Simulation summary

HSE06 predicts that Zr₂TaNbO₈F₂ (#3) has a highest zone-centre vibration of the computed cell of 916.9 cm⁻¹ and an energy of mixing from ZrNbO4F and ZrTaO4F in the P2221 structure of 0.402 meV/atom.